formula & symmetry & case & theory & remark & result \\
\hline
W diffusion along the Σ3 (110) twist grain boundary in bcc Mo & - & - & DFT (PBEsol) & the same calculation in r2SCAN missed its lab check & total activation energy for diffusion along [1-12] 3.93 eV; total activation energy for diffusion along [1-1-1] 3.79 eV; change in diffusion activation energy from bulk to boundary (direction of lowest activation energy) -0.68 eV; activation energy of the triple product sδD_gb minus that of bulk diffusion (easiest direction) -0.67 eV \\
bare AlN(10-10) & - & C atom (in C5H2F5O2; bonded to H and 2 C, and to N of the surface) of reacted hexafluoroacetylacetone (enol) (split into C5H2F5O2 (on Al and N) and F (on Al)), coverage 1.08 per nm² & r2SCAN ΔSCF on r2SCAN+rVV10 geometries & not checked against measurements; other products may be lower & ΔEB(C 1s) relative to C bound to H and 2 C in gaseous H(hfac) -0.17 eV; initial-state part of the C 1s shift (relative to C bonded to H and 2 C in gaseous Hhfac) 1.31 eV; final-state (screening) part of the C 1s shift (relative to C bonded to H and 2 C in gaseous Hhfac) -1.48 eV \\
the transition state for diffusion of N into the Ru(10-10) surface & - & the most weakly bound atom of an adsorbed layer of 10.1 N atoms/nm² (7 per cell), with the others left on the surface, between its most stable site up to 2.15 Å deep and that 2.15 to 4.3 Å deep & rev-vdW-DF2 & the saddle leads to a state with another adatom moved & lower of the two N vibrational frequencies perpendicular to the path (host atoms fixed) 720 1/cm; N vib. freq. (fixed host, higher of 2 modes ⊥ to path) 827 1/cm \\
clean β-Si3N4(0001) surface & - & surface N atom (bonded to 2 Si, and to Si of the adsorbate; 0.2 Å below the adsorbate-free surface's top heavy atom; one of 2 alike) beside reacted Si2Cl6 (split into Cl4Si2 (on N and Si) and 2 × Cl (on Si)), surface coverage 0.67 nm⁻² & r2SCAN ΔSCF on r2SCAN+rVV10 geometries & its lab check passed, but had no case like this; the surface is metastable, as it has a lower form; other products may be lower & N 1s binding energy (referenced to the vacuum level of the adsorbate-free surface, calibrated to one measured line) 403.62 eV; N 1s BE shift from the substrate signal 0.99 eV; ΔBE_initial(N 1s) vs. substrate peak 1.05 eV; final-state term of ΔEB(N 1s) relative to the substrate peak -0.06 eV \\
bixbyite In2O3 & - & H interstitial paired with O-site C, overall spin moment 0 μB when the defect charge is +3, 1 μB when it is +2, metastable arrangement when it is +3 & DFT (r2SCAN) & it has rearranged away from the named sites; one charge is never the lowest (negative U); such values missed their lab check & Franck–Condon relaxation energy in charge state +3 after a vertical transition from charge state +2 0.92 eV; S (q = +3, from the q = +2 geometry) 36; 1D effective phonon energy ħΩ, charge +3, +3/+2 CCD 22 meV; 1D effective phonon energy ħΩ, charge +2, +3/+2 CCD 27 meV \\
gallium arsenide (GaAs) & No. 216 & interstitial Li at the Ga core of the perfect 60° dislocation, Burgers vector 1/2⟨110⟩, line along ⟨110⟩, glide plane (111), core structure: glide set, with a 5/7 ring and a single period, one defect per 16.0 Å of line & HSE06 on r2SCAN geometries & not checked against measurements; includes the potential of a charged line, which depends on the cell & +1/-1 charge-state transition energy at the dislocation core, referenced to the bulk valence band edge 0.81 eV \\
Al3O3N with an amorphous structure & - & reaction Al-N + HCl → Al-Cl + H-N of one molecule with one Al-N bond, product state of a bond of 1.89 Å taken as typical, attacked Al having 2 O and 2 N neighbours, leaving N having 4 Al neighbours at 95°, 105° and 127° from the bond & r2SCAN+rVV10 & a learned potential made the glass; other bonds change too; the molecule falls apart with no barrier & partial charge of the attacked aluminum from Bader analysis 2.44 e; q_Bader(leaving N) -1.95 e; Bader charge of the chlorine from the molecule -0.89 e; Bader charge of the transferred hydrogen 0.33 e \\
a free-standing (001) film of 6 cation layers cut from polar orthorhombic (Pca21) HfO2 & - & polar axis c, 1×2 cell, with 2 × (OH⁻ added on the positive face and H⁺ added on the negative face), doped with 2 N for O and 1 O vacancy per 52 Å² cell, dopants in the outermost cation layer at the polarization's positive face & PBEsol on r2SCAN+rVV10 geometries & not checked against measurements; includes a lasting rearrangement of the host; sensitive to the arrangement of H & change in vacuum-level offset upon doping (positive-polarization face minus negative-polarization face) 0.12 eV \\